First-principles data

Compound; Symmetry; System; Theory; Remark; Result
ordered InTe0.25Se0.25S0.5; R3m; -; r2SCAN+D3(BJ); -; "length of lattice vector a 4.027 Å; cell length c 50.37 Å; ρ 5.142 g/cm3; nearest-neighbor distance averaged over all atoms 2.637 Å"
wolframite-type nickel(II) molybdate; P2/c; -3% equibiaxial strain in (001); HSE06 hybrid DFT; not the ground state; "length of lattice vector a 4.465 Å; unit-cell parameter b 5.518 Å; cell length c 4.963 Å; ρ 5.937 g/cm3; nearest-neighbor distance averaged over all atoms 1.842 Å; smallest first-neighbour distance of molybdenum 1.763 Å"